ZnAl$_4$P$_4$S (space group #160) by r²SCAN => orientationally averaged effective hole mass (harmonic average) 0.467 m0
MgIn2O4 (space group Cmcm) by DFT-LDA (remark: doubtful: it includes the strain energy of another functional's geometry) => ΔE$_f$ -2.00 eV per atom
Al$_4$PAs$_2$Sb (space group #160), +1% uniaxial strain parallel to [0001] by PET-MAD-S 1.6 (machine-learned potential) => volume per atom 24.0 Å³ per atom
BSi$_2$P (space group #122), pressure: 2 GPa by r²SCAN => lowest optical phonon frequency at Γ (imaginary shown as negative) 215.5 cm⁻¹